Simulation summary

single Zn adatom on a (1×1) Zn monolayer on Cu(111) / r2SCAN+rVV10 (remark: the added element's arrangement is assumed) / nearest-neighbour distance to Zn at the preferred adsorption site 2.56 Å / had at the global-minimum site (zero at the clean surface's outermost atom) 1.96 Å / Bader charge in the ground-state adsorption site 0.10 e / absolute Hirshfeld spin moment of the adatom at its most stable site 0.00 μB / E_hcp − E_fcc 0.007 eV